Task: estimate the HSE06 on r²SCAN+rVV10 geometries result for zirconium substituted for niobium at the 180° domain wall on the (11-20) plane of LiNbO3 (space group R3c) (Y domain wall, defect in charge state -1 at fractional (0.5, 0.5, 0.5) of the non-polar rhombohedral parent cell, 82 Å² of wall area per defect) (remark: not checked against measurements).
Answer: intrinsic domain-wall motion barrier (no defect) for the same wall area 0.219 eV

Task: estimate the r²SCAN on r²SCAN+rVV10 geometries result for O on the N site at the 180° domain boundary on the (21-30) plane in wurtzite AlN (wall: IDB*, kink spacing: 2½ cells, step: motion of these kinks, biaxial strain normal to polar axis: +2%, defect charge: +1, wall area per defect: 82 Å²) (remark: not checked against measurements).
Answer: intrinsic domain-wall motion barrier (no defect) for the same wall area 0.843 eV

Q: What does HSE06 on r²SCAN+rVV10 geometries give for La on the Hf sublattice at the 180° domain boundary on (100) in polar orthorhombic Hf0.5Zr0.5O2 (Pca2_1, No. 29) (tetragonal pattern unchanged across the wall, polar layers unshifted, cations ordered in alternating planes ⊥ c, charge q = -1, defect position (0, 0, 0) in nonpolar parent-cell coordinates, wall area 51 Å²/defect, non-crossing wall motion (each O stays in its own cation tetrahedron)) (remark: not checked against measurements; depends on the cell's width)?
A: The intrinsic domain-wall motion barrier (no defect) for the same wall area is 0.297 eV.

Q: What does r²SCAN+rVV10 give for substitutional Al on the Hf site with a paired O vacancy at the 180° domain boundary on the (100) plane in polar Pca2₁ HfO2 (tetragonal order retained and polar layers in registry across the DW, defect charge +1, sites (0, 0, 0) and (0.25, -0.25, 0.25) of the nonpolar reference cell, O site coordination 3, 1 pair/51 Å² of DW, DW propagation by intra-tetrahedral O displacement) (remark: not checked against measurements; depends on the cell's width)?
A: The intrinsic domain-wall motion barrier (no defect) for the same wall area is 0.308 eV.

Q: What does HSE06 on r²SCAN+rVV10 geometries give for Mg on the Ga site at the 180° domain boundary on the (10-10) plane in wurtzite GaN (zigzag IDB* wall, defect charge q = -1, A_wall = 99 Å² per defect, flat-wall switching path) (remark: not checked against measurements)?
A: The intrinsic domain-wall motion barrier (no defect) for the same wall area is 3.425 eV.

Task: estimate the LDA on r²SCAN+rVV10 geometries result for a vacancy of Ga paired with O in place of N at the 180° domain wall on (10-10) in wurtzite GaN (the zigzag inversion boundary IDB*, charge -2, defect at (0.333, 0.667, 0) and (0.333, 0.667, -0.5) of the non-polar parent's cell, one defect per 99 Å² of wall, wall moving held flat) (remark: not checked against measurements).
Answer: intrinsic domain-wall motion barrier (no defect) for the same wall area 3.459 eV

Task: estimate the r²SCAN on r²SCAN+rVV10 geometries result for F on the O sublattice at the 180° domain boundary on (010) in polar orthorhombic HfO2 (Pca2_1, No. 29) (tetragonal order reversed and polar layers in registry across the DW (local Pbca structure), defect charge +1, site (0.25, 0.75, 0.25) of the nonpolar reference cell, O site coordination 3, 1 defect/53 Å² of DW, DW propagation by O displacement across the cation plane) (remark: not checked against measurements).
Answer: intrinsic domain-wall motion barrier (no defect) for the same wall area 0.856 eV

Task: estimate the HSE06 on r²SCAN+rVV10 geometries result for N on the O sublattice at the 180° domain boundary on (100) in polar orthorhombic Hf0.5Zr0.5O2 (Pca2_1, No. 29) (with the tetragonal pattern reversed and the polar layers in register, cations ordered in planes that alternate along c, charge -1, defect at (0.25, 0.25, 0.25) of the non-polar parent's cell, 4-fold O site, one defect per 51 Å² of wall, wall moving with oxygen crossing the cation plane) (remark: not checked against measurements).
Answer: intrinsic domain-wall motion barrier (no defect) for the same wall area 0.106 eV

Q: What does r²SCAN on r²SCAN+rVV10 geometries give for a proton sitting on O at the 180° domain wall parallel to (010) in the polar orthorhombic Pca2₁ phase of HfO2 (with the tetragonal pattern reversed and the polar layers in register, which is locally Pbca, charge +1, defect at (0.25, 0.75, 0.25) of the non-polar parent's cell, 3-fold O site, one defect per 53 Å² of wall, wall moving with oxygen staying in its cation tetrahedron) (remark: not checked against measurements)?
A: The intrinsic domain-wall motion barrier (no defect) for the same wall area is 2.063 eV.

Task: estimate the HSE06 on r²SCAN+rVV10 geometries result for Sc in place of Zr at the 180° domain wall on (010) in polar orthorhombic (Pca21) ZrO2 (with the tetragonal pattern kept and the polar layers in register, charge -1, defect at (0, 0, 0) of the non-polar parent's cell, one defect per 54 Å² of wall, wall moving with oxygen staying in its cation tetrahedron) (remark: not checked against measurements).
Answer: intrinsic domain-wall motion barrier (no defect) for the same wall area 0.041 eV

Q: What does PBEsol on r²SCAN+rVV10 geometries give for Zr in place of Al at the 180° domain wall on (10-10) in wurtzite AlN (the zigzag inversion boundary IDB*, charge +1, one defect per 93 Å² of wall, wall moving held flat) (remark: not checked against measurements)?
A: The intrinsic domain-wall motion barrier (no defect) for the same wall area is 2.868 eV.

Q: What does LDA on r²SCAN+rVV10 geometries give for N in place of O at the 180° domain wall on (100) in polar orthorhombic (Pca21) ZrO2 (with the tetragonal pattern reversed and the polar layers in register, charge -1, defect at (0.25, 0.25, 0.25) of the non-polar parent's cell, 4-fold O site, one defect per 51 Å² of wall, wall moving with oxygen crossing the cation plane) (remark: not checked against measurements)?
A: The intrinsic domain-wall motion barrier (no defect) for the same wall area is 0.103 eV.

Task: estimate the PBEsol on r²SCAN+rVV10 geometries result for an interstitial O at the 180° domain wall on (010) in polar orthorhombic (Pca21) HfO2 (tetragonal order reversed and polar layers in registry across the DW (local Pbca structure), defect charge -2, site (0, 0, 0.5) of the nonpolar reference cell, 1 defect/53 Å² of DW, DW propagation by O displacement across the cation plane) (remark: not checked against measurements).
Answer: intrinsic domain-wall motion barrier (no defect) for the same wall area 0.806 eV

Q: What does r²SCAN on r²SCAN+rVV10 geometries give for Bi in place of Hf at the 180° domain wall on (010) in polar orthorhombic (Pca21) Hf0.5Zr0.5O2 (with the tetragonal pattern reversed and the polar layers in register, which is locally Pbca, cations ordered in planes that alternate along c, charge -1, defect at (0, 0, 0) of the non-polar parent's cell, one defect per 53 Å² of wall, wall moving with oxygen crossing the cation plane) (remark: not checked against measurements)?
A: The intrinsic domain-wall motion barrier (no defect) for the same wall area is 0.774 eV.

Q: What does r²SCAN+rVV10 give for Si on the Hf sublattice at the 180° domain boundary on (100) in polar orthorhombic Hf0.5Zr0.5O2 (Pca2_1, No. 29) (tetragonal pattern unchanged across the wall, polar layers unshifted, cations ordered in alternating planes ⊥ c, charge q = 0, defect position (0, 0, 0) in nonpolar parent-cell coordinates, wall area 51 Å²/defect, non-crossing wall motion (each O stays in its own cation tetrahedron)) (remark: not checked against measurements; depends on the cell's width)?
A: The intrinsic domain-wall motion barrier (no defect) for the same wall area is 0.281 eV.

Q: What does PBEsol on r²SCAN+rVV10 geometries give for a proton bound to O at the 180° domain wall on (100) in tetragonal PbTiO3 (under SrTiO3 epitaxial constraint on a and b, charge state +1, defect at (0, 0.5, 0.5) in paraelectric-cell coordinates, wall area per defect 65 Å², wall advancing as a flat plane) (remark: not checked against measurements)?
A: The intrinsic domain-wall motion barrier (no defect) for the same wall area is 0.317 eV.

Task: estimate the LDA on r²SCAN+rVV10 geometries result for substitutional Y on the Hf site with a paired O vacancy at the 180° domain boundary on the (010) plane in polar Pca2₁ HfO2 (tetragonal order retained and polar layers in registry across the DW, defect charge +1, sites (0, 0, 0) and (0.25, -0.25, 0.25) of the nonpolar reference cell, O site coordination 3, 1 pair/53 Å² of DW, DW propagation by intra-tetrahedral O displacement) (remark: not checked against measurements).
Answer: intrinsic domain-wall motion barrier (no defect) for the same wall area 0.191 eV

Task: estimate the r²SCAN+rVV10 result for Al in place of Hf paired with a vacancy of O at the 180° domain wall on (100) in polar orthorhombic (Pca21) Hf0.5Zr0.5O2 (with the tetragonal pattern kept and the polar layers in register, cations ordered in planes that alternate along c, charge +1, defect at (0, 0, 0) and (0.25, -0.25, 0.25) of the non-polar parent's cell, 3-fold O site, one defect per 51 Å² of wall, wall moving with oxygen staying in its cation tetrahedron) (remark: not checked against measurements; depends on the cell's width).
Answer: intrinsic domain-wall motion barrier (no defect) for the same wall area 0.281 eV

Q: What does PBEsol on r²SCAN+rVV10 geometries give for substitutional Y on the Hf site with a paired O vacancy at the 180° domain boundary on the (100) plane in polar Pca2₁ Hf0.5Zr0.5O2 (with the tetragonal pattern reversed and the polar layers in register, cations ordered in planes that alternate along c, charge +1, defect at (0, 0, 0) and (-0.25, -0.25, -0.25) of the non-polar parent's cell, 3-fold O site, one defect per 51 Å² of wall, wall moving with oxygen crossing the cation plane) (remark: not checked against measurements)?
A: The intrinsic domain-wall motion barrier (no defect) for the same wall area is 0.116 eV.

Task: estimate the HSE06 on r²SCAN+rVV10 geometries result for Mg on the Al site at the 180° domain boundary on the (11-20) plane in wurtzite AlN (armchair-type IDB, defect with net charge -1e, defect coverage of one per 107 Å², planar wall displacement) (remark: not checked against measurements).
Answer: intrinsic domain-wall motion barrier (no defect) for the same wall area 2.017 eV

Task: estimate the r²SCAN+rVV10 result for a nitrogen vacancy located in the (21-30) 180° domain wall of wurtzite-structure AlN (IDB*-type boundary kinked every 2½ cells, advancing by displacement of its kinks, defect in the +3 charge state, 123 Å² of wall per defect) (remark: not checked against measurements).
Answer: intrinsic domain-wall motion barrier (no defect) for the same wall area 1.518 eV

Q: What does LDA on r²SCAN+rVV10 geometries give for Si in place of Al at the 180° domain wall on (21-30) in wurtzite AlN (an IDB* with a kink every 2½ cells, whose step moves those kinks, at -2% biaxial strain across the polar axis, charge +1, one defect per 81 Å² of wall) (remark: not checked against measurements)?
A: The intrinsic domain-wall motion barrier (no defect) for the same wall area is 1.209 eV.

Q: What does PBEsol on r²SCAN+rVV10 geometries give for a head-to-tail 90° (101) domain wall in tetragonal PbTiO3 containing a substitutional F_O defect (defect at (0.5, 0, 0.5) in the nonpolar prototype cell, charge +1, areal density on the wall of 1 per 89 Å²) (remark: not checked against measurements; a lower bound)?
A: The intrinsic domain-wall motion barrier (no defect) for the same wall area is 0.047 eV.

Task: estimate the r²SCAN+rVV10 result for Sr on the Zr sublattice at the 180° domain boundary on (010) in polar orthorhombic ZrO2 (Pca2_1, No. 29) (no sign change of the tetragonal X_2⁻ mode, polar layers in register, net charge -2, defect at fractional position (0, 0, 0) of the nonpolar parent, wall area 54 Å² per defect, wall migration by the shift-inside path (O stays in its cation tetrahedron)) (remark: not checked against measurements).
Answer: intrinsic domain-wall motion barrier (no defect) for the same wall area 0.096 eV